Simulation summary

formula & space group & functional & volume [Å^3/atom] \\
\hline
Cs2PdTe2 & Immm & mBEEF & 40.0 \\